Calculated properties

Within PBEsol, Y3InSc2N6 (P-3m1) is found to have a mean electron mass of 0.32 electron masses.
Zr3Cd2O8 (C2/m) was studied in r2SCAN, where its mean electron mass equals 0.49 electron masses.
Within r2SCAN+rVV10, ordered W0.75Mo0.25SeTe (Pmm2) (remark: doubtful) is found to have a mean electron mass of 0.71 electron masses.
Within PBEsol, Y2TaNbO8 (P2) is found to have a mean electron mass of 2.73 electron masses.